First-principles data

| crystal | system | theory | remark | result |
|---|---|---|---|---|
| (101)-oriented alpha-cristobalite SiO2 with 4.9 Q3 Si-OH surface sites per nm² | band of the Si-O stretch of OH bonded to Hf and Si (one mode per cell) at the reacting site before the step O-HfCl3* + H → O-HfCl2* + HCl (earlier: HfCl4 binds at O-H and loses Cl as HCl), 1.6 nm² cell | r2SCAN+rVV10 | - | average bond length for the stretching mode 1.675 Å; Cartesian spring constant between the bonded atoms along the internuclear axis 18.7 eV/Å² |
| adsorbate-free monoclinic HfO2(-111) | band of the Mo-O stretch of O bonded to Hf and Mo (one mode per cell) at the reacting site after the step MoCl5 → MoCl4* + Cl*, 1.3 nm² cell | rev-vdW-DF2 | the product may have lower forms | average bond length for the stretching mode 1.764 Å |
| (0001)-oriented α-Al2O3 with a hydroxylated surface (15.3 bridging OH sites/nm²) | band of the O-H stretch of weakly hydrogen-bonded OH bonded to two Al (the higher in wavenumber of 2 such; one mode per cell) at the reacting site before the step O-SiMe3* + Al2Me6 → O-Al2Me5* + SiMe4 (earlier: SiMe3(NMe2) binds at O-H and loses NMe2 as HNMe2), 1.4 nm² cell | r2SCAN+rVV10 | - | average bond length for the stretching mode 0.955 Å; Cartesian spring constant between the bonded atoms along the internuclear axis 51.3 eV/Å²; d(H···C) 2.22 Å |
| β-Si3N4(0001) with 6.0 NH2 and 6.0 NH per nm² | band of the N-H stretch of hydrogen-bonded NH2 bonded to Hf and Si (one mode per cell) at the reacting site before the step N-HfCl3* + N2H4 → N-HfCl2(NHNH2)* + HCl (earlier: HfCl4 binds at N-H and loses Cl as HCl), 1.5 nm² cell | DFT (PBEsol) | - | average bond length for the stretching mode 1.041 Å |
| AlN(10-10) passivated with one NH2 group on every outermost Al and one H atom on every outermost N | band of the antisymmetric N-H stretch of hydrogen-bonded NH2 bonded to Al (2 modes per cell) at the reacting site after the step N-H* + N-Hf(NH2)3* → (N)2Hf(NH2)2* + NH3 (earlier: HfCl4 binds at N-H and loses Cl as HCl, then NH3 replaces the grafted group's Cl with NH2, releasing HCl (three times)), 0.9 nm² cell | r2SCAN+rVV10 | the product may have lower forms | average bond length for the stretching mode 1.013 Å; Cartesian spring constant between the bonded atoms along the internuclear axis 41.4 eV/Å² |
| H-terminated Si(100)-(2×1) (one H per dimer atom) | band of the antisymmetric C-H stretch of CH3 bonded to N (the lower in wavenumber of 2 such; 2 modes per cell) at the reacting site after the step Si-H* + Mo(NtBu)2(NMe2)2 → Si-Mo(NtBu)2(NMe2)* + HNMe2, 1.2 nm² cell | rev-vdW-DF2 | the product may have lower forms | average bond length for the stretching mode 1.108 Å |
| bare iridium (111) substrate | band of the antisymmetric Ru-C stretch of CH bonded to two C and Ru (the lower in wavenumber of 2 such; one mode per cell) at the reacting site after the step Ru(EtCp)2 → C14H17Ru* + H* (Ru(EtCp)2 dissociates at a C-H bond of an ethyl's CH3), 1.0 nm² cell | r2SCAN+rVV10 | the product may have lower forms | average bond length for the stretching mode 2.181 Å; Cartesian spring constant between the bonded atoms along the internuclear axis 6.4 eV/Å² |
| bare Cu(110) | band of the Mo-Cl stretch of Cl bonded to Cu and Mo (one mode per cell) at the reacting site after the step MoO2Cl2 → MoO2Cl* + Cl*, 1.1 nm² cell | DFT (PBEsol) | the product may have lower forms | average bond length for the stretching mode 2.340 Å |
| bare Ru(0001) | band of the O-C stretch of CH bonded to two C and O (mixed with the C-C stretch of CH3 bonded to C; rock of CH3 bonded to C; one mode per cell) at the reacting site after the step AlMe2(OiPr) → AlMe(OiPr)* + Me*, 1.0 nm² cell | rev-vdW-DF2 | the product may have lower forms | average bond length for the stretching mode 1.448 Å |
| bare Co(0001) | band of the antisymmetric Hf-Cl stretch of Cl bonded to Hf (one mode per cell) at the reacting site after the step HfCl4 → HfCl3* + Cl*, 0.8 nm² cell | rev-vdW-DF2 | the product may have lower forms | average bond length for the stretching mode 2.369 Å |
| bare tungsten (110) substrate | band of the W-O stretch of O bonded to Mo and three W (mixed with the Mo-O stretch of O bonded to Mo and three W; the 2nd highest in wavenumber of 3 such; 2 modes per cell) at the reacting site after the step MoO2Cl* → MoO2* + Cl* (earlier: MoO2Cl2 dissociates at its bond to Cl), 1.1 nm² cell | r2SCAN+rVV10 | other bonds also changed, which the equation doesn't show; the product may have lower forms | average bond length for the stretching mode 2.133 Å; Cartesian spring constant between the bonded atoms along the internuclear axis 5.1 eV/Å²; relative contribution of the named vibration to the band 64 % |
| Ge(100)-(2×1), with one OH and one H on each dimer, and every OH on the same side of the row | band of the Hf-N stretch of N bonded to two C and Hf (mixed with the rock of CH3 bonded to N; symmetric N-C stretch of CH3 bonded to N; 2 modes per cell) at the reacting site after the step O-H* + Hf(NMe2)4 → O-Hf(NMe2)3* + HNMe2, 1.3 nm² cell | rev-vdW-DF2 | the product may have lower forms | average bond length for the stretching mode 2.058 Å |
| amorphous InGaZnO4 with a surface OH density of 6.9 nm⁻² | band of the Al-C stretch of CH3 bonded to Al (mixed with the skeletal bend at Al bonded to C and three O; rock of CH3 bonded to Al; one mode per cell) at the reacting site before the step O-AlMe(OiPr)* + H2O → O-Al(OH)(OiPr)* + CH4 (earlier: AlMe2(OiPr) monomer binds at O-H and loses Me as CH4), 1.2 nm² cell | DFT (PBEsol) | one small patch, and a learned potential made the glass | average bond length for the stretching mode 1.950 Å |